formula, case, method, remark, mean energy of the lowest Ti d level in the conduction band above the valence band edge [eV], "minimum energy of the lowest Ti d level in the CB, measured from the valence band maximum [eV]", maximum energy of the lowest Ti d-derived band within the conduction band above E_VBM [eV], occupation of the lowest conduction-band Ti d level [%], share on Ti of the lowest Ti d level in the conduction band [%]
4H-SiC (P63mc) with Ti on 1.56% of the Si sites (7.6×10²⁰ cm⁻³), "periodic array of neutral dopants, site beside 4 C (quasi-cubic), at the undoped r2SCAN lattice, site symmetry 3m, no spin-orbit coupling", TASK on r2SCAN geometries, "not checked against measurements; another form is close in energy, and other methods may prefer it", 3.20, 3.02, 3.59, 0.0, 66